Calculated properties

amorphous Si56La36Al8 oxide by r²SCAN+rVV10 (remark: a learned potential made the glass; this method failed its lab check; its conductivities tend to be low) -> kAF (T = 300 K) 0.651 W/m·K, heat diffusivity at 300 K 0.329 mm²/s
melt-quenched amorphous Ge–Te–Se (14 at.% Ge, 38 at.% Te and 48 at.% Se) by r²SCAN+rVV10 (remark: a learned potential made the glass; this method failed its lab check; its conductivities tend to be low) -> kAF (T = 300 K) 0.127 W/m·K, heat diffusivity at 300 K 0.105 mm²/s
melt-quenched amorphous Ta0.52Si0.28Hf0.2Ox by r²SCAN+rVV10 (remark: a learned potential made the glass; this method failed its lab check; its conductivities tend to be low) -> kAF (T = 300 K) 0.618 W/m·K, heat diffusivity at 300 K 0.295 mm²/s
melt-quenched amorphous Ge–Sb–S (49 at.% Ge, 15 at.% Sb and 36 at.% S) by r²SCAN+rVV10 (remark: a learned potential made the glass; this method failed its lab check; its conductivities tend to be low) -> kAF (T = 300 K) 0.223 W/m·K, heat diffusivity at 300 K 0.144 mm²/s
melt-quenched amorphous Si0.5Ca0.4P0.1Ox by r²SCAN+rVV10 (remark: a learned potential made the glass; this method failed its lab check; its conductivities tend to be low) -> kAF (T = 300 K) 0.779 W/m·K, heat diffusivity at 300 K 0.389 mm²/s
melt-quenched amorphous Ge–Sb–S (18 at.% Ge, 24 at.% Sb and 58 at.% S) by r²SCAN+rVV10 (remark: a learned potential made the glass; this method failed its lab check; its conductivities tend to be low) -> kAF (T = 300 K) 0.176 W/m·K, heat diffusivity at 300 K 0.129 mm²/s
amorphous C42Si35H23 at 2.383 g/cm³ by r²SCAN+rVV10 (remark: a learned potential made the glass; this method failed its lab check; its conductivities tend to be low) -> kAF (T = 300 K) 1.04 W/m·K, heat diffusivity at 300 K 0.530 mm²/s
melt-quenched amorphous Pb0.29Zn0.17La0.1Te0.44Ox by r²SCAN+rVV10 (remark: a learned potential made the glass; this method failed its lab check; its conductivities tend to be low) -> kAF (T = 300 K) 0.410 W/m·K, heat diffusivity at 300 K 0.206 mm²/s
melt-quenched amorphous Ge–Si–Se (48 at.% Ge, 12 at.% Si and 40 at.% Se) by r²SCAN+rVV10 (remark: a learned potential made the glass; this method failed its lab check; its conductivities tend to be low) -> kAF (T = 300 K) 0.238 W/m·K, heat diffusivity at 300 K 0.157 mm²/s
melt-quenched amorphous Al0.75Ge0.2Zr0.05Ox by r²SCAN+rVV10 (remark: a learned potential made the glass; this method failed its lab check; its conductivities tend to be low) -> kAF (T = 300 K) 1.19 W/m·K, heat diffusivity at 300 K 0.485 mm²/s
melt-quenched amorphous In–Ge–Se (12 at.% In, 16 at.% Ge and 72 at.% Se) by r²SCAN+rVV10 (remark: a learned potential made the glass; this method failed its lab check; its conductivities tend to be low) -> kAF (T = 300 K) 0.141 W/m·K, heat diffusivity at 300 K 0.107 mm²/s
melt-quenched amorphous aluminum boron oxide (B/(Al+B) = 0.39) by r²SCAN+rVV10 (remark: a learned potential made the glass; this method failed its lab check; its conductivities tend to be low) -> kAF (T = 300 K) 1.03 W/m·K, heat diffusivity at 300 K 0.472 mm²/s
melt-quenched amorphous Sb–Te–Se (57 at.% Sb, 28 at.% Te and 15 at.% Se) by r²SCAN+rVV10 (remark: a learned potential made the glass; this method failed its lab check; its conductivities tend to be low) -> kAF (T = 300 K) 0.164 W/m·K, heat diffusivity at 300 K 0.134 mm²/s
melt-quenched amorphous Ti0.51Si0.35Ta0.14Ox by r²SCAN+rVV10 (remark: a learned potential made the glass; this method failed its lab check; its conductivities tend to be low) -> kAF (T = 300 K) 0.802 W/m·K, heat diffusivity at 300 K 0.385 mm²/s
melt-quenched amorphous Ta0.4Ba0.31Ti0.17Ge0.12Ox by r²SCAN+rVV10 (remark: a learned potential made the glass; this method failed its lab check; its conductivities tend to be low) -> kAF (T = 300 K) 0.557 W/m·K, heat diffusivity at 300 K 0.268 mm²/s
amorphous Hf79Ti12Zr9 oxide by r²SCAN+rVV10 (remark: a learned potential made the glass; this method failed its lab check; its conductivities tend to be low) -> kAF (T = 300 K) 0.911 W/m·K, heat diffusivity at 300 K 0.349 mm²/s
melt-quenched amorphous Ge–Sb–Se (37 at.% Ge, 5 at.% Sb and 58 at.% Se) by r²SCAN+rVV10 (remark: a learned potential made the glass; this method failed its lab check; its conductivities tend to be low) -> kAF (T = 300 K) 0.168 W/m·K, heat diffusivity at 300 K 0.121 mm²/s
melt-quenched amorphous Sn0.66Ga0.34Ox by r²SCAN+rVV10 (remark: a learned potential made the glass; this method failed its lab check; its conductivities tend to be low) -> kAF (T = 300 K) 0.806 W/m·K, heat diffusivity at 300 K 0.327 mm²/s
melt-quenched amorphous B0.342C0.658:H (27 at.% H, 2.007 g/cm3) by r²SCAN+rVV10 (remark: a learned potential made the glass; this method failed its lab check; its conductivities tend to be low) -> kAF (T = 300 K) 1.27 W/m·K, heat diffusivity at 300 K 0.615 mm²/s
melt-quenched amorphous Ge–As–Te–Se (6 at.% Ge, 10 at.% As, 76 at.% Te and 8 at.% Se) by r²SCAN+rVV10 (remark: a learned potential made the glass; this method failed its lab check; its conductivities tend to be low) -> kAF (T = 300 K) 0.137 W/m·K, heat diffusivity at 300 K 0.119 mm²/s
melt-quenched amorphous ZnWGaOx (Zn:W:Ga = 77:14:9) by r²SCAN+rVV10 (remark: a learned potential made the glass; this method failed its lab check; its conductivities tend to be low) -> kAF (T = 300 K) 0.676 W/m·K, heat diffusivity at 300 K 0.259 mm²/s
amorphous Ge17Sn14Se69 by r²SCAN+rVV10 (remark: a learned potential made the glass; this method failed its lab check; its conductivities tend to be low) -> kAF (T = 300 K) 0.138 W/m·K, heat diffusivity at 300 K 0.108 mm²/s
melt-quenched amorphous Zr-La-Mg-Hf-O-N (cation ratio Zr:La:Mg:Hf = 34:31:24:11, N/(N+O) = 0.12) by r²SCAN+rVV10 (remark: a learned potential made the glass; this method failed its lab check; its conductivities tend to be low) -> kAF (T = 300 K) 0.817 W/m·K, heat diffusivity at 300 K 0.351 mm²/s
amorphous Si50Na35K15 oxide by r²SCAN+rVV10 (remark: a learned potential made the glass; the cells have voids; this method failed its lab check; its conductivities tend to be low) -> kAF (T = 300 K) 0.652 W/m·K, heat diffusivity at 300 K 0.342 mm²/s